When ScY₅SiSe₃S₂ [Cm, No. 8] is calculated with DFT-r2SCAN, the mean Y–neighbor distance (6 nearest neighbors) is 2.846 Å and the mean Sc–neighbor distance (6 nearest neighbors) is 2.782 Å.
When Y3LuW4N12 [C2] is calculated with DFT-HSE06, the mean Y–neighbor distance (6 nearest neighbors) is 2.403 Å and the mean Lu–neighbor distance (6 nearest neighbors) is 2.337 Å.